First-principles data

Compound; Space group; experimental value; Functional; Remark; Enthalpy of formation [eV/atom]
BaZnGa; P6_3/mmc; -; DFT-HSE06; doubtful: it includes the strain energy of another functional's geometry; -0.30
Sr3PbGe2Se8; C2; -; DFT-r2SCAN; -; -1.26
Sc3GaO; P63/mmc; -; SevenNet-l3i5 (machine-learned potential); -; -1.53
Nb2Pd2Pt; Cmcm; -; MS-B86bl; doubtful: it includes the strain energy of another functional's geometry; -0.45
Hf3ZrBi2P2; P3m1; -; DFT-HSE06; -; -1.00
Sn6SSe5; C2/m; -; DFT (LDA); doubtful: it includes the strain energy of another functional's geometry; -0.45
Pt2CuIn4; R-3m; -; BEEF-vdW; doubtful: it includes the strain energy of another functional's geometry; -0.26
Ir2PbGe; Pmc2_1; -; PET-OMAD-S (machine-learned potential); -; 0.09
LiCa2Y3S6; C2/m; -; SG4; -; -2.01
Heusler YAu2In; -; -; r2SCAN+SOC; -; -0.79
Mo4Cr; I4/m; -; DFT-HSE06; doubtful: it includes the strain energy of another functional's geometry; 0.26
Nb4Pt; Fmmm; -; DFT-PBEsol; -; -0.23
CoPt3Al4; Im-3m; -; PET-OMat-S (machine-learned potential); -; -0.84
MgYCu2; Fm-3m; -; rev-vdW-DF2; doubtful: it includes the strain energy of another functional's geometry; -0.23
Co12CuPd3; P-6m2; -; DFT-PBEsol; -; 0.07
WPtNi; I4mm; -; DFT-PBEsol; -; -0.16
InGa2Sb3; C222_1; -; DFT-HSE06; doubtful: it includes the strain energy of another functional's geometry; 0.02
Ag2SnS2Te; Cmc21; -; DFT-PBEsol; -; -0.17
SrLa5Ag6; Cmmm; -; r2SCAN+SOC; doubtful: it includes the strain energy of another functional's geometry; -0.26
BiSeO3Cl; P212121; -; DFT-HSE06; -; -0.98
BaScAuTe3; P2_1/m; -; DFT (LDA); doubtful: it includes the strain energy of another functional's geometry; -1.12
RuAg6IrPd; Imm2; -; DFT-PBEsol; -; 0.35
Mg3Au4Zn; P4/mmm; -; r2SCAN+SOC; doubtful: it includes the strain energy of another functional's geometry; -0.52
Cr2Nb2C3Si; P3m1; -; DFT-HSE06; -; -0.21
CdS; P4_2/mnm; CdS (α, wurtzite, P63mc): formation enthalpy = -34.5 kcal/mol (298 K); DFT-r2SCAN; -; -0.79
LaScIn; P4/nmm; -; PET-OMAD-S (machine-learned potential); -; -0.34
ZrTaCoNi3; R3m; -; PET-OMat-S (machine-learned potential); -; -0.29
Ba2S5O; C2; -; DFT-r2SCAN; doubtful: it relaxed to a cell whose proportions differ from the given one's by over 8%; -1.22
SrNiTeO6; P312; -; DFT-r2SCAN; -; -1.65
NbAu2; I4/mmm; -; r2SCAN+SOC; -; -0.18
Ta3Si5C8; P3m1; -; DFT-r2SCAN; -; -0.07
Ti4V3C3N4; R3m; -; MACE-MPA-0 (machine-learned potential); -; -1.09